We ran r2SCAN on vanadium on the Sn site in Ti3Sn [Pm-3m] (1 in 8) and found that its lattice parameter a is 4.141 Å, its mean dopant-site bond length (CN = 12) is 2.820 Å and its atomic volume change ΔΩ/Ω_0 is -1.223 %. We ran r2SCAN+SOC on the (11-20) surface of BaCuSi [P-6m2] (10.3 Å film) and found that its surface formation energy is 0.78 J m-2. We ran MS1 on the (110) surface of YSc8 [I4/mmm] (13.8 Å film) and found that its N(E) within ~0.2 eV of E_F is 2.229 states/eV per atom. We ran HSE06 on a neutral native Y interstitial in CaYSeS [R3m] (28-atom cell, from the pure elements) (remark: doubtful: it includes the strain energy of another functional's geometry) and found that its ΔE_f is 5.56 eV. When a neutral Ag-site vacancy in Ca2AgGa5 [P21/m] (32-atom cell, from the pure elements) is calculated with PBEsol, the ΔE_f is 0.90 eV. When Li4S3OH4 [Pm] is calculated with PBEsol, the theoretical energy band gap is 2.94 eV. We ran r2SCAN+SOC on Hf on the Ta site in TaRh [P4/nmm] (1 in 16) (remark: doubtful: it includes the strain energy of another functional's geometry) and found that its substitution energy is -0.19 eV. When the (110) surface of ScAg2Zn [Cmcm] (10.2 Å film) is calculated with PBEsol, the N(E) within ~0.2 eV of E_F is 0.477 states/eV per atom.